Calculated properties

Task: estimate the DFT-PBEsol result for CsAg₂In₂As₃ [P4̄m2, tetragonal] (+0.75% biaxial strain in the (001) plane).
Answer: min. optical phonon freq. at Γ (imag. as negative) -131.2 cm-1

Task: estimate the EAM (force field) result for Fe₅Co₄Ni [R3̄m, rhombohedral].
Answer: K0 176 GPa

Task: estimate the SevenNet-l3i5 (machine-learned potential) result for MgV₂O₄ [Cmcm, orthorhombic].
Answer: relative energy vs. the Imma polymorph 46.91 meV atom⁻¹

Task: estimate the DFT (LDA) result for LiAuI₄ [P2₁/c, monoclinic] (+1.5% biaxial strain in the (001) plane, other dimensions held).
Answer: calculated minimum direct energy gap 0.466 eV